First-principles data

r2SCAN+U run on CoRhTaO6 (P42nm, No. 102) finished: degree of spin polarization of the current = -100 %
r2SCAN+rVV10 with HSE06 band edges run on Ba2OSe (Pmn21, No. 31), oxygen-on-selenium antisite finished: (+/0) CTL above the VBM = 0.43 eV
r2SCAN run on alpha-gallium orthophosphate (P3121, No. 152), at 600 kelvin finished: wavenumber below which vibrational modes carry 50% of the heat current = 52 cm^-1
r2SCAN with spin–orbit coupling run on Ga2CrS4 (P-1, No. 2) finished: Cr orbital magnetic moment (spin quantization axis along [0.57 1 −0.16]) = -0.024 Bohr magnetons, Cr orbital magnetic moment (spin quantization axis along [0.99 1 0.41]) = -0.009 Bohr magnetons